SSb2SeTe (Cm), sheet, 1 layer thick; r2SCAN+D4 (remark: doubtful: it includes the strain energy of another functional's geometry); enthalpy of formation: -0.16 eV atom⁻¹
Ta2Mo3 (R-3m), (0001) surface, 9.3 Å film; r2SCAN+SOC; WF: 3.76 eV
Pt8Te (I4/mmm); DFT (PBEsol); electronic DOS in a window of about ±0.2 eV centered on the Fermi energy: 0.927 states/eV per atom; Hill-averaged shear modulus GH: 55.44 GPa; polycrystalline Young's modulus (Hill): 154.8 GPa; elastic constant C11: 328.6 GPa; elastic constant C12: 192.1 GPa; elastic constant C13: 226.7 GPa
Ca2RhZn3 (R-3m); DFT (PBEsol); electronic DOS in a window of about ±0.4 eV centered on the Fermi energy: 0.588 states/eV per atom
GeSc4Te3 (Cmmm); r2SCAN-L; electronic DOS in a window of about ±0.4 eV centered on the Fermi energy: 0.539 states/eV per atom
Y2In3Al3N8 (P-4), neutral Y vacancy (site 2 of 2), 32-atom cell, from the pure elements; PET-OMat-S (machine-learned potential); E_f: 8.37 eV
Pb2CdSe2Te (P-3m1), neutral Cd vacancy, 24-atom cell, from the pure elements; r2SCAN meta-GGA; E_f: 2.18 eV
Co2Ge3Ni2Si5 (Cm); DFT (PBEsol); bulk elastic modulus: 159 GPa
AgCo2Cu4 (R3m), Au-on-Co substitution (site 1 of 2), with 25% gold; DFT (PBEsol); electronic DOS in a window of about ±0.4 eV centered on the Fermi energy: 0.644 states/eV per atom; spin polarization near EF: -50.90 %; total magnetization of the cell: 4.828 μB; highest spin magnetic moment among all atomic sites: 1.650 μB
Fe3Ge2La (P6_3/mmc); HSE12; electronic DOS in a window of about ±0.4 eV centered on the Fermi energy: 0.355 states/eV per atom; spin polarization near EF: -15.75 %; highest spin magnetic moment among all atomic sites: 3.110 μB
MnFe2Al (I4/mmm), Cd substituting for Al, 1 in 8; DFT-LDA (remark: doubtful: the moment doesn't fit the electron count, so bands are partly filled on this k-mesh); total magnetization of the cell: 15.22 μB; highest spin magnetic moment among all atomic sites: 2.046 μB
Al5As2P2Sb(11-20) (R3m), 4.0 Å thick film; HSE12; computed electronic band gap: 2.86 eV
RbK2TiCl6 (R-3); HSE06 hybrid DFT; computed electronic band gap: 2.83 eV
CInTiV(11-20) (P6_3mc), 6.1 Å thick film; r2SCAN+rVV10; specific surface energy: 2.49 J m-2
TaSn3SSe7 (P3m1), Te substituting for S, 1 in 4; r2SCAN+D3(BJ); lattice parameter a: 3.736 Å; cell parameter along the c axis: 25.01 Å; mean distance between the dopant and its 3 nearest neighbours: 2.856 Å; volume change per atom: 1.681 %
BeSeTeZn (R3m), Sb-on-Se substitution, substituted fraction x = 1/7; HSE06 hybrid DFT (remark: doubtful); computed occupied-unoccupied gap: 0.000 eV
Pd12Sr (Immm), Ag-on-Pd substitution (site 2 of 3), substituted fraction x = 1/24; HSE06 hybrid DFT; electronic DOS in a window of about ±0.4 eV centered on the Fermi energy: 0.821 states/eV per atom
Al3InMg2O8 (C2/m), Co-on-Al substitution (4-fold site), substituted fraction x = 1/6; PBE0; computed occupied-unoccupied gap: 3.599 eV; total magnetization of the cell: 4 μB; highest spin magnetic moment among all atomic sites: 3.108 μB
Cu2Rh3Y (P6/mmm), La-on-Y substitution, substituted fraction x = 1/6; r2SCAN meta-GGA; ΔE_sub: -0.14 eV
Cr4MoNb (F-43m), vanadium-on-Mo substitution, substituted fraction x = 1/4; HSE06 hybrid DFT (remark: doubtful: it includes the strain energy of another functional's geometry); ΔE_sub: -0.40 eV
P4Ru6Sc (P-6m2), neutral vacant Ru site (4-fold site), 33 atoms/cell; DFT (PBEsol); electronic DOS in a window of about ±0.4 eV centered on the Fermi energy: 0.512 states/eV per atom
Al3Au2Hf3Rh (P-62m); PET-MAD-S 1.6 (machine-learned potential); Hill-averaged shear modulus GH: 68.35 GPa; polycrystalline Young's modulus (Hill): 177.6 GPa; elastic constant C11: 228.4 GPa; elastic constant C12: 95.73 GPa; elastic constant C13: 121.8 GPa; elastic constant C33: 191.4 GPa
cubic BaFeO3, Mn-on-Fe substitution, substituted fraction x = 1/7; PBEsol+DMFT; largest lasting magnetic moment of any d shell in the paramagnetic regime: 3.794 μB; instantaneous d-shell moment (maximum over sites): 3.939 μB
Be2STe3Zn2 (P-4m2), neutral Te antisite on the Be site, pure-element reservoirs, 32-atom supercell; r2SCAN meta-GGA; E_f: 3.39 eV